Simulation summary

Compound; Space group; System; Theory; Remark; Result
SrGeN2; P21/c; neutral Li interstitial, 32-atom cell; DD-r²SCANH; doubtful; calculated largest Eg near the Fermi energy 1.964 eV
tetragonal calcium wolframate; I41/a; -; DD-r²SCANH; -; "calculated largest Eg near the Fermi energy 7.175 eV; calculated gap between the highest occupied and lowest unoccupied levels 7.175 eV"
tetragonal ordered Hf0.25Zr0.75O2; I-42m; -; HSE; -; "calculated largest Eg near the Fermi energy 5.823 eV; calculated gap between the highest occupied and lowest unoccupied levels 5.823 eV"
cubic Sc2ZnO4; Fd-3m; S substituting for O, 12.5% S; DSH; -; "calculated largest Eg near the Fermi energy 4.643 eV; calculated gap between the highest occupied and lowest unoccupied levels 4.643 eV"